Simulation summary

[PET-OMAD-S (machine-learned potential)] V3Hf2Ta3C8 (Pm), +2% biaxial strain in the (100) plane: energy relative to the unstrained cell = 14.97 meV/atom, mean in-plane stress, positive in tension = 11.23 GPa